DFT results

Calculations on the reaction Ta-O-H* + SiH(NMe2)3 → Ta-O-SiH(NMe2)2* + HNMe2 (next cycle's ligand exchange; following O-H* + TaCl5 → O-TaCl4* + HCl and then O-TaCl4* + H2O → O-TaCl3(OH)* + HCl and then O-TaCl3(OH)* + H2O → O-TaCl2(OH)2* + HCl and then O-TaCl2(OH)2* + H2O → O-TaCl(OH)3* + HCl and then O-TaCl(OH)3* + H2O → O-Ta(OH)4* + HCl; the grafted Ta is bonded to one O and one OH of the surface) on α-cristobalite SiO2(101) with 4.9 single silanols per nm² (1.63 nm² cell) with HSE06-D3(BJ)//r²SCAN+rVV10 with a ωB97M-V cluster correction (remark: not checked against measurements) yield an energy of adsorption of the unreacted species (exothermic taken as negative) of -1.30 eV, an energy of the separated products relative to the separated reactants of -1.07 eV, a reaction energy from isolated reactants to adsorbed products (before desorption) of -1.50 eV and a volatile by-product desorption energy of 0.43 eV.